Computed values

rhombohedral ordered Mg$_{0.4}$Cd$_{0.6}$S$_{0.6}$Se$_{0.4}$ (space group R3m, No. 160) / r2SCAN+rVV10 (remark: doubtful: it includes the strain energy of another functional's geometry) / enthalpy of formation -1.09 eV per atom
β-PtO$_{2}$ (space group Pnnm, No. 58) / WC / lowest ω$_{opt}$(Γ) (< 0 if imaginary) 178.1 cm⁻¹
tetragonal Rh$_{2}$InSi (space group P4/mmm, No. 123) / MACE-MPA-0 (machine-learned potential) (remark: without LO-TO splitting) / highest optical phonon frequency at Γ 321 cm⁻¹
orthorhombic GaNaSSe (space group I2$_{1}$2$_{1}$2$_{1}$, No. 24) / DFT-PBEsol / direction-averaged hole mass m$_{h}$ (harmonic mean) 0.524 m_0 / G$_{H}$ 10.11 GPa / E$_{VRH}$ 27.44 GPa / Voigt-Reuss-Hill Poisson ratio ν$_{VRH}$ 0.357 / polycrystalline longitudinal elastic wave velocity v$_{l}$ 3.601 km/s